Task: estimate the r²SCAN result for FeNiC2O6 (R-3).
Answer: density of states within about 0.4 eV of the Fermi level 0.272 states/eV per atom, spin polarisation near the Fermi level -100 % and largest spin moment on one atom 3.519 μB